DFT results

compound & symmetry & functional & density of states within about 0.4 eV of the Fermi level [states/eV per atom] \\
\hline
NbWCN & Cm & optB86b-vdW & 0.136 \\